compound  space group  system  method  result
WO3  Pbcn  interstitial Li  DD-RSH-CAM  (+/0) level relative to the valence band maximum 3.75 eV; (+/0) level's depth below the conduction band minimum 0.00 eV
Mg2TeSe  #8  Se monovacancy, Wyckoff position 2a (0.93, 0, 0.29)  DD-RSH-CAM  (2+/0) level relative to the valence band maximum 2.04 eV; (2+/0) level's depth below the conduction band minimum 1.71 eV; (0/-) level relative to the valence band maximum 3.24 eV; (0/-) level's depth below the conduction band minimum 0.50 eV
WMoSe2S2  #187  H interstitial  HSE06  (+/0) level relative to the valence band maximum 1.21 eV; (+/0) level's depth below the conduction band minimum 0.05 eV
AgIn(SO4)2  C2/m  interstitial H  r2SCAN with HSE06 band edges  (+/-) level relative to the valence band maximum 3.01 eV; (+/-) level's depth below the conduction band minimum 1.30 eV